r2SCAN meta-GGA predicts that ScNi2Cu (space group P4/mmm) has a wavelength at the reflectance minimum of 470 nm and a R at the reflectance dip of 57 %.

r2SCAN meta-GGA predicts that Ca6FeN5 (space group P63/mcm) has an average volume of calcium atoms by Bader partitioning of 13.7 Å3, an average volume of iron atoms by Bader partitioning of 18.1 Å3 and an average volume of nitrogen atoms by Bader partitioning of 20.7 Å3.

r²SCAN+rVV10 gives C4H8N2O (space group P21/c) a formation enthalpy of -0.29 eV/atom.

r²SCAN+U gives rhombohedral Fe3Sb4O6F6 (space group R3m, No. 160) a band gap pressure coefficient of -54.1 meV/GPa, a calculated ∂Eg/∂(ln V) of 3.96 eV, a calculated dE_g^dir/d ln V of 3.96 eV, a relative change in magnetic moment per unit volumetric strain, (dM/M)/(dV/V) of 0.04 and a bulk modulus (K) of 73.1 GPa.

r2SCAN meta-GGA predicts that SrRuZn3 (space group Pm-3m) has an EFG tensor eigenvalue Vzz for Sr of 0.00 ×10²¹ V/m², an EFG tensor eigenvalue Vzz for Ru of 0.00 ×10²¹ V/m², an EFG tensor eigenvalue Vzz for Zn of -9.62 ×10²¹ V/m², a (Vxx − Vyy)/Vzz at the Zn site of 0.00, an abs(CQ) for Zn of 28.4 MHz and a highest NQR transition frequency for Zn of 8.51 MHz.

r²SCAN+rVV10 shifted to the HSE06 gap gives monoclinic PaHI6 (space group C2/m, No. 12) a refractive index n at 25° from [100] (λ = 589 nm) of 2.20, a refractive index at 589 nm for light polarized along b of 2.37 and a n at 589 nm along the indicatrix axis 48° from the crystallographic c axis of 2.60.

r²SCAN+rVV10 shifted to the HSE06 gap predicts that KLi2OsBr8 (space group P-1) has a refractive index extrapolated to infinite wavelength of 2.37, an ion-clamped dielectric constant of 5.64, an index of refraction at 589 nm of 1.61, a birefringence Δn at long wavelengths of 0.260, a refractive-index anisotropy at 589 nm of 0.864 and an energy at which direct absorption first reaches 1 per micrometre of 1.20 eV.

r2SCAN meta-GGA gives tetragonal Sr2AgZn4Si3 (space group P-4m2, No. 115) a (ρλ)_max (worst transport axis) of 45.7 ×10⁻¹⁶ Ω m².